DFT results

Crystal & System & Functional & Remark & Result \\
\hline
fivefold site of ScF$_{3}$(100) & ligand transfer F* + HBr → Br* + HF, which hands Br to a top Sc atom (originally bonded to 5 F), periodic surface cell, 1.62 nm² in area & ωB97M-V//r2SCAN+rVV10 & r2SCAN+rVV10 missed its lab check on barriers; a higher saddle may lie on the way; a lower path may exist; a more strongly bound state lies off this path; the saddle covers only a later part of the step; the saddle may be that of another motion & largest cumulative energy rise from any state to a later one on the reaction and desorption pathway 0.81 eV \\
F-covered amorphous HfO$_{2}$ (6.7 F atoms/nm²) & ligand transfer F* + SiCl(CH3)3 → Cl* + SiF(CH3)3, which hands Cl to a top Hf atom (originally bonded to 5 F and 1 O), periodic surface cell, 1.19 nm² in area & r2SCAN+rVV10 & this method missed its lab check on barriers; a more strongly bound state lies off this path; one patch of a glass that a learned potential made; the barrier may be largely the molecule's release from another site; the surface is metastable, as it has a lower form & largest cumulative energy rise from any state to a later one on the reaction and desorption pathway 1.01 eV \\
α-cristobalite SiO$_{2}$(101) slab with 4.9 single Si–OH groups per square nanometer of surface & reaction O-Si(OEt)3* + O → O-Si(OEt)2(OCHMe)* + OH (hydrogen abstraction by a radical; following O-H* + Si(OEt)4 → O-Si(OEt)3* + EtOH; the grafted Si is bonded to one O of the surface), simulation box cross-sectional area: 1.63 nm2 & rev-vdW-DF2//r2SCAN+rVV10 & not checked against measurements; no saddle was found & overall barrier E$_{b}$ (biggest climb from any state to a downstream state, up to and including desorption) 0.22 eV \\
hydroxylated α-Al2O3(0001), with 15.3 bridging OH per nm² & reaction O-H* + Ta(NtBu)(NEt2)3 → O-Ta(NtBu)(NEt2)2* + HNEt2 (first ligand exchange), 1.37 nm² cell & RPBE//r2SCAN+rVV10 & r2SCAN+rVV10 missed its lab check on barriers; includes a rearrangement after desorption & max(E$_{j}$ − E$_{i}$) over all states i and later states j of the reaction path, including the desorbed state 3.16 eV \\
N diffusion from a deeper to a shallower site at Al/Ni-terminated NiAl(110) & 10.0 N/nm² adlayer (7/cell), weakest-bound atom, 2.15–4.3 Å deep → subsurface ≤ 2.15 Å deep, most stable site of each range, rest on the surface & rev-vdW-DF2 & not checked against measurements; the layer reconstructs the surface, and other reconstructions may be lower & overall energy barrier without zero-point correction 0.06 eV; ZPE(TS) − ZPE(IS) -0.02 eV; preexponential factor A at 300 °C 7.2e+12 s⁻¹ \\